{"formula": "Cd₅Zn₂Te₇", "sg": "R3m, rhombohedral", "case": "neutral tellurium-on-cadmium antisite (TeCd) (site 1 of 5), 42-atom host supercell, chemical potentials taken from the elemental phases", "xc": "HSE06", "remark": "doubtful: it includes the strain energy of another functional's geometry", "formation enthalpy [eV]": 2.7}
{"formula": "(001) CsHg₂GaSe₄ surface", "sg": "I222, orthorhombic", "case": "4.6 Å thin film", "xc": "LDA", "conduction band minimum below the vacuum level [eV]": 3.5}